Crystal	Case	Theory	Remark	Result
La$_2$Si$_2$O$_7$ with an amorphous structure	reaction Si-O + H2O → Si-OH + H-O of one molecule with one Si-O bond, at one 1.59 Å bond of the attacked SiO4 unit, selected for low transition-state energy, the leaving O bound to 1 Si and 2 La at 105° and 141° from the bond	r²SCAN on r²SCAN+rVV10 geometries	barely checked against measurements; a learned potential made the glass; other bonds change too; probably about 0.2 eV too low, to judge by coupled cluster on molecules; the search is unsure in glasses with a metal; the attacked bond doesn't fully break; a higher saddle may lie on the way	reaction barrier measured from the free molecule and the empty glass 0.30 eV
gas-phase dissociation BMe2(NEt2)⁺ → BMe(NEt2)⁺ + CH3	-	ωB97M-V//ωB97X-D3(BJ)	not checked against measurements	ΔE$_{diss}$(0 K) 1.49 eV